r2SCAN molecular dynamics gives the recoil ejection of N from the surface of GaN(0001) with three F for every four top Ga atoms (11.44 eV N recoil perpendicular to and away from the surface, site 2.34 Å below the outermost atom, 4 N–Ga surface bonds, cell area 1.05 nm², 0 K, one run) a peak magnitude of the restoring force acting on the N recoil of 6.41 eV/Å, an upward displacement of the N atom at maximum force of 1.43 Å, a polar emission angle as the N comes clear of the surface of 34 °, an in-plane Ek of the N recoil as it escapes the surface of 0.27 eV, an E_kin of the slab at the instant the ejected N clears the surface of 1.36 eV and a Δr_max of the slab atoms as the ejected N comes clear of 1.57 Å.